Calculated properties

Within r²SCAN+rVV10, Ga$_2$SeS (space group P$\bar{3}$m1) is found to have a calculated VBM–CBM gap of 1.70 eV.
Ba4Hf3O10 (space group I4/mmm) was studied in an optimally tuned hybrid with spin-orbit coupling, where its calculated VBM–CBM gap equals 5.87 eV.
NaAg$_7$Al$_8$O$_{16}$ (sodium silver aluminum oxide) (space group P1) was studied in r²SCANh, where its calculated VBM–CBM gap equals 2.30 eV.
TiV$_2$C$_3$ (titanium vanadium carbide) (space group C2/m) was studied in r2SCAN meta-GGA, where its calculated VBM–CBM gap equals 0.00 eV.
MgTeO$_4$ (space group P2/c) was studied in r²SCANh, where its calculated VBM–CBM gap equals 3.56 eV.
V$_{12}$IrGe$_3$ (vanadium iridium germanide) (space group Pmmm) was studied in r2SCAN meta-GGA, where its calculated VBM–CBM gap equals 0.00 eV.
double perovskite Sr$_2$AlSbO$_6$ was studied in HSE06 hybrid DFT, where its calculated VBM–CBM gap equals 4.23 eV.
GeSeS (space group P21/c) was studied in HSE06 hybrid DFT, where its calculated VBM–CBM gap equals 2.85 eV.